Compound	Symmetry	System	Functional	Remark	Result
Ta2TiSiC4	P3m1	-	optB86b-vdW	-	enthalpy of formation -0.07 eV atom⁻¹
elpasolite-type Cs2KAgF6	-	-	r2SCAN	doubtful: the average over energy may be far from the value at the Fermi level itself, and can even change the other way	density of states N(E) averaged over approximately E_F ± 0.2 eV 1.046 states/eV per atom
AuAgS4	P2/c	+3% biaxial strain in the (001) plane, other dimensions held	HSE06	-	mean nearest-neighbor separation 2.192 Å; minimum first-shell distance around S 2.041 Å; maximum distance from S to its first-shell neighbors 2.041 Å
GaAl4P4As	R3m	-	GFN1-xTB (tight binding)	-	mean atomic volume 21.6 Å3/atom
SnSi5	P2/c	-	OFR2	-	conduction-band effective mass 0.28 m_0
Sr3Al3Ge2NbO14	P321	-	PBEsol	-	mean atomic volume 13.0 Å3/atom
Pt2Rh3Al5	P4/mmm	-	r2SCAN	-	density of states N(E) averaged over approximately E_F ± 0.2 eV 0.393 states/eV per atom
CaCd2S3	C2/m	-	HLE16	-	conduction-band effective mass 0.52 m_0
Co2Pt7	P-31m	-	PBEsol+DMFT	-	maximum dynamically screened moment of a d shell in the paramagnetic state 1.602 μ_B; maximum short-time (τ = 0) d-shell moment 1.897 μ_B
Y2CoPt	P4/mmm	-	r2SCAN	-	D_calc 8.796 g cm⁻³; mean nearest-neighbor separation 2.974 Å; length of lattice vector a 3.463 Å; c 6.799 Å; average of the 8 shortest interatomic distances from the Pt site 2.995 Å
AlGaN2	R-3m	-	SevenNet-0 (machine-learned potential)	-	lowest ω_opt(Γ) (< 0 if imaginary) 194.3 cm^-1
Pd3InSn2	P-6m2	-	r²SCAN-L	-	density of states N(E) averaged over approximately E_F ± 0.4 eV 0.513 states/eV per atom
Y2Fe2O5	P4_2/m	-	PBEsol	-	polycrystalline transverse sound velocity 3.369 km/s; Debye temperature from elastic constants 500.5 K
CuGaTeS	Cc	+2% (001) biaxial strain	HSE06	-	calculated energy band gap 1.62 eV
C5H4N2Se2	P2_1/m	-	r²SCAN+D3(BJ)	-	D_calc 2.710 g cm⁻³; mean nearest-neighbor separation 1.259 Å; length of lattice vector a 6.808 Å; cell parameter along the b axis 5.627 Å; c 8.201 Å; conventional-cell β 102.7 degrees
Sr2Cu2MgO2Se2	I4/mmm	-	HSE06	-	conduction-band effective mass 0.22 m_0